crystal & symmetry & case & functional & remark & result & experiment \\
\hline
HgZn3Se3Te & P3m1 & - & HSE & without LO-TO splitting & highest optical phonon frequency at Γ 223 cm⁻¹ & - \\
Mg3Y2Mn & P4/mmm & - & r²SCAN & doubtful: it relaxed to a cell whose proportions differ from the given one's by over 8% & polycrystalline transverse sound velocity 2.694 km s⁻¹; θ_D from elastic constants 306.3 K & - \\
ordered Hg0.4Cd0.6S & R3m & on the lattice of Hg2Zn3S5 & PET-OMat-S (machine-learned potential) & without LO-TO splitting & highest optical phonon frequency at Γ 349 cm⁻¹ & - \\
lanthanum zinc gallium germanide (LaZn2GaGe) & Imm2 & - & r²SCAN & - & volume 19.6 Å3/atom & - \\
GaIn2Te2Se & P-3m1 & +3% biaxial strain in the (11-20) plane & GGA-PBEsol & - & bulk resistivity at room temperature 35.3 μΩ cm & - \\
tetragonal Nb4N3 & - & - & AM05 & - & electronic DOS in a window of about ±0.2 eV centered on the Fermi energy 0.398 states/eV per atom & - \\
Au3Cu2In intermetallic & P-6m2 & - & PET-OMat-S (machine-learned potential) & - & volume 17.0 Å3/atom & - \\
magnesium scandium hafnium nitride (MgSc2HfN4) & P2/m & - & r²SCAN & - & d_min(Sc–first shell) 2.217 angstrom; longest Sc–neighbour distance in the first coordination sphere 2.271 angstrom & - \\
AuAsO4 & I-4 & - & r²SCAN & - & effective mass of electrons 2.05 m0 & - \\
ordered Si0.5Ge0.5 & P-6m2 & +0.5% biaxial strain in the (0001) plane & HSE & - & computed band gap 0.97 eV & Si0.5Ge0.5 (alloy, amorphous): optical gap = 1.43 eV (film, hydrogenated a-Si,Ge:H, about 50 at.% Ge, magnetron sputtered, Tauc plot) \\
Cs2GeF2Cl4 & I4/mmm & - & HISS & - & computed minimum direct band gap 5.260 eV & - \\
palladium sulfide (Pd4S) & P-42_1c & - & PET-MAD-S 1.6 (machine-learned potential) & - & ΔH_f -0.24 eV atom⁻¹ & formation enthalpy = -16.5 kcal/mol (298 K) \\